Relaxed structures from a DFT study of these cases:
- the reaction Co* + Cl* + H2O(g) → Co(OH)* + HCl(g) at a top Co atom (originally bonded to 5 Cl) on CoCl2(10-14)
- the reaction Co(OH)* + Cl* → Co vacancy + CoCl(OH)(g) at a top Co atom (originally bonded to 5 Cl) on CoCl2(10-14)
- the reaction Co* + 2 Cl* → Co vacancy + CoCl2(g) at a top Co atom (originally bonded to 5 Cl) on CoCl2(10-14)
- the reaction Co* + 2 Cl* + H2O(g) → Co vacancy + CoCl(OH)(g) + HCl(g) at a top Co atom (originally bonded to 5 Cl) on CoCl2(10-14)
- the etch reaction CoCl2(s) + H2O(g) → CoCl(OH)(g) + HCl(g) of bulk CoCl2 (R-3m)
- a top Co atom (originally bonded to 5 Cl) carrying 1 OH (the surface has 1 Cl fewer) on CoCl2(10-14)

They can include metastable forms and reference structures, such as a clean host or a free molecule. Learned potentials proposed many of the starting structures, and made any amorphous part.

A slab (47 Cl, 24 Co, 1 H and 1 O atoms, net moment 72 μB), relaxed in r2SCAN+rVV10 with the first 18 atoms held:
73
Lattice="12.6963 0 0 4.9352 11.6979 0 0 0 27.5" pbc="T T F"
Cl 12.586 0.162 6.004
Cl 2.826 2.115 6
Cl 5.766 4.064 6.002
Cl 8.706 6.013 6.003
Cl 11.646 7.96 6.004
Cl 14.584 9.909 6.005
Cl 7.898 0.851 6.411
Cl 10.836 2.801 6.411
Cl 13.774 4.753 6.413
Cl 4.016 6.702 6.414
Cl 6.955 8.65 6.414
Cl 9.894 10.598 6.411
Co 10.335 0.365 6.519
Co 13.272 2.317 6.518
Co 3.514 4.268 6.518
Co 6.454 6.216 6.52
Co 9.395 8.165 6.52
Co 12.332 10.114 6.519
Co 7.775 1.036 8.805
Co 10.735 2.973 8.821
Co 13.675 4.926 8.83
Co 3.918 6.85 8.838
Co 6.833 8.809 8.831
Co 9.775 10.759 8.822
Cl 10.183 0.565 8.863
Cl 5.399 1.411 8.864
Cl 13.131 2.538 8.852
Cl 8.353 3.368 8.867
Cl 3.374 4.474 8.851
Cl 11.293 5.325 8.854
Cl 6.318 6.426 8.852
Cl 14.247 7.293 8.881
Cl 9.247 8.383 8.853
Cl 4.43 9.203 8.88
Cl 12.207 10.332 8.863
Cl 7.393 11.159 8.857
H 14.527 9.991 10.83
Cl 7.731 1.1 11.249
Co 5.336 1.501 11.314
Cl 2.933 1.933 11.275
Cl 10.675 3.073 11.252
Co 8.298 3.459 11.319
Cl 5.891 3.876 11.281
Cl 13.615 5.036 11.256
Co 11.24 5.433 11.297
Cl 8.83 5.847 11.275
Cl 3.885 6.9 11.278
Co 14.219 7.418 11.323
Cl 11.8 7.818 11.254
Cl 6.752 8.907 11.257
Co 4.322 9.279 11.321
Cl 9.709 10.854 11.253
Co 7.315 11.246 11.301
Cl 17.594 11.66 11.253
O 14.922 9.395 11.482
Co 14.574 9.938 13.411
Co 12.545 0.189 13.585
Co 2.795 2.143 13.612
Co 5.746 4.098 13.618
Co 8.696 6.058 13.611
Co 11.646 8.009 13.586
Cl 5.239 1.657 13.717
Cl 8.189 3.614 13.719
Cl 11.131 5.57 13.701
Cl 14.059 7.512 13.736
Cl 4.297 9.467 13.739
Cl 7.227 11.406 13.704
Cl 10.265 0.418 13.903
Cl 12.325 10.197 13.911
Cl 13.238 2.337 14.118
Cl 3.494 4.292 14.127
Cl 6.443 6.25 14.127
Cl 9.398 8.207 14.12

A slab (47 Cl, 24 Co, 1 H and 1 O atoms, net moment 72 μB), relaxed in r2SCAN+rVV10 with the first 18 atoms held:
73
Lattice="12.6963 0 0 4.9352 11.6979 0 0 0 27.5" pbc="T T F"
Cl 12.586 0.162 6.004
Cl 2.826 2.115 6
Cl 5.766 4.064 6.002
Cl 8.706 6.013 6.003
Cl 11.646 7.96 6.004
Cl 14.584 9.909 6.005
Cl 7.898 0.851 6.411
Cl 10.836 2.801 6.411
Cl 13.774 4.753 6.413
Cl 4.016 6.702 6.414
Cl 6.955 8.65 6.414
Cl 9.894 10.598 6.411
Co 10.335 0.365 6.519
Co 13.272 2.317 6.518
Co 3.514 4.268 6.518
Co 6.454 6.216 6.52
Co 9.395 8.165 6.52
Co 12.332 10.114 6.519
Co 7.791 1.013 8.828
Co 10.731 2.962 8.83
Co 13.677 4.906 8.827
Co 3.92 6.861 8.824
Co 6.839 8.802 8.829
Co 9.787 10.752 8.826
Cl 10.192 0.586 8.853
Cl 5.41 1.409 8.893
Cl 13.135 2.53 8.853
Cl 8.348 3.364 8.895
Cl 3.383 4.474 8.856
Cl 11.291 5.309 8.894
Cl 6.321 6.418 8.856
Cl 14.231 7.255 8.872
Cl 9.25 8.371 8.857
Cl 4.461 9.209 8.859
Cl 12.189 10.328 8.853
Cl 7.407 11.152 8.874
Cl 14.67 9.77 11.238
Cl 12.699 0.038 11.255
Cl 7.734 1.106 11.287
Co 5.35 1.482 11.342
Cl 2.944 1.91 11.326
Cl 10.669 3.053 11.288
Co 8.29 3.455 11.341
Cl 5.882 3.874 11.321
Cl 13.629 5.002 11.272
Co 11.252 5.396 11.34
Cl 8.842 5.838 11.321
Cl 3.877 6.968 11.268
Co 14.201 7.364 11.306
Cl 11.798 7.779 11.323
Cl 6.76 8.894 11.278
Co 4.364 9.362 11.326
Cl 9.723 10.836 11.271
Co 7.325 11.234 11.311
O 4.176 9.675 13.302
Co 12.601 0.024 13.609
Co 5.727 4.089 13.649
Co 8.678 6.047 13.648
Co 14.682 9.85 13.587
Co 2.805 2.087 13.658
Cl 14.211 7.479 13.724
Co 11.661 7.96 13.653
Cl 7.233 11.271 13.731
Cl 5.236 1.629 13.76
Cl 8.172 3.633 13.772
Cl 11.164 5.558 13.758
H 4.62 8.995 13.826
Cl 6.402 6.272 14.131
Cl 13.269 2.215 14.181
Cl 3.483 4.256 14.174
Cl 9.397 8.176 14.174
Cl 12.404 10.07 14.166
Cl 10.418 0.22 14.348

A slab (47 Cl, 24 Co, 1 H and 1 O atoms, net moment 72 μB), relaxed in r2SCAN+rVV10 with the first 18 atoms held:
73
Lattice="12.6963 0 0 4.9352 11.6979 0 0 0 27.5" pbc="T T F"
Cl 12.586 0.162 6.004
Cl 2.826 2.115 6
Cl 5.766 4.064 6.002
Cl 8.706 6.013 6.003
Cl 11.646 7.96 6.004
Cl 14.584 9.909 6.005
Cl 7.898 0.851 6.411
Cl 10.836 2.801 6.411
Cl 13.774 4.753 6.413
Cl 4.016 6.702 6.414
Cl 6.955 8.65 6.414
Cl 9.894 10.598 6.411
Co 10.335 0.365 6.519
Co 13.272 2.317 6.518
Co 3.514 4.268 6.518
Co 6.454 6.216 6.52
Co 9.395 8.165 6.52
Co 12.332 10.114 6.519
Co 7.792 1.009 8.821
Co 10.73 2.96 8.822
Co 13.669 4.91 8.83
Co 3.911 6.858 8.83
Co 6.854 8.805 8.831
Co 9.789 10.758 8.828
Cl 10.195 0.579 8.853
Cl 5.413 1.411 8.886
Cl 13.132 2.528 8.854
Cl 8.349 3.361 8.879
Cl 3.377 4.476 8.856
Cl 11.284 5.308 8.889
Cl 6.317 6.424 8.857
Cl 14.228 7.256 8.89
Cl 9.255 8.374 8.857
Cl 4.474 9.204 8.882
Cl 12.191 10.325 8.854
Cl 7.411 11.155 8.884
Cl 7.735 1.097 11.271
Co 5.344 1.506 11.334
Cl 2.945 1.944 11.296
Cl 10.669 3.045 11.274
Co 8.282 3.456 11.32
Cl 5.887 3.888 11.313
Cl 13.6 5 11.279
Co 11.221 5.408 11.339
Cl 8.814 5.832 11.313
Cl 3.853 6.952 11.285
Co 14.164 7.344 11.35
Cl 11.752 7.79 11.302
Cl 6.789 8.902 11.285
Co 4.408 9.298 11.332
Cl 14.699 9.728 11.268
Cl 9.727 10.854 11.28
Co 7.348 11.254 11.339
Cl 4.949 11.678 11.268
Co 12.467 0.208 13.594
Co 2.747 2.153 13.628
Co 8.767 6.082 13.647
Co 11.716 8.106 13.627
Co 14.666 10.147 13.571
Cl 5.235 1.653 13.739
Cl 8.216 3.549 13.729
Co 5.763 4.067 13.654
Cl 11.126 5.557 13.744
Cl 14.046 7.539 13.741
Cl 7.207 11.446 13.745
H 10.038 0.986 13.84
Cl 4.298 9.459 13.765
O 10.546 0.173 13.945
Cl 13.171 2.367 14.105
Cl 12.429 10.275 14.143
Cl 3.501 4.285 14.157
Cl 6.521 6.2 14.201
Cl 9.467 8.247 14.161

A molecule (1 Cl, 1 Co, 1 H and 1 O atoms, net moment 3 μB), relaxed in r2SCAN+rVV10:
4
pbc="F F F"
Co 0.101 0.029 0.564
Cl 0.775 1.198 2.126
O -0.414 -0.753 -0.888
H -0.462 -0.475 -1.802
